Simulation summary

At the DFT (r2SCAN) level, Sc4Nb2Al3C3 (C2/c, No. 15) shows a V/N of 16.4 Å³ per atom.

At the DFT (r2SCAN) level, AuZn8Ga2 (C2/m, No. 12) shows a V/N of 16.1 Å³ per atom.

At the r2SCAN+U level, Mn8O21 (P-1, No. 2) shows a V/N of 13.1 Å³ per atom.

According to r2SCAN+rVV10, C16H13Br2ClN2O3 (P21, No. 4) has a V/N of 11.3 Å³ per atom.